DFT results

| crystal | symmetry | system | method | work function Φ [eV] |
|---|---|---|---|---|
| monoclinic IrTiZn2(001) slab | P21/m, No. 11 | 10.0 Å film | LDA | 4.7 |
| SrNi4In2 | I4/mcm | (101) surface, 13.8 Å film | r2SCAN | 3.5 |
| tetragonal NbPt5V4(101) slab | P4/mmm, No. 123 | 10.7 Å film | r2SCAN+SOC | 4.5 |
| tetragonal Ir5Sc4Ti(110) slab | P4/mmm, No. 123 | 6.5 Å film | r2SCAN | 4.3 |
| tetragonal Ni2Ti3(110) slab | P4/mmm, No. 123 | 6.3 Å film | r2SCAN+rVV10 | 4.0 |
| tetragonal HfNbPdTi(110) slab | P4mm, No. 99 | 4.6 Å film | r2SCAN | 4.0 |
| hexagonal B4ScV(11-20) slab | P6/mmm, No. 191 | 4.5 Å film | r2SCAN | 4.5 |
| rhombohedral Ni3Pd(10-10) slab | R-3m, No. 166 | 3.7 Å film | PBEsol | 5.0 |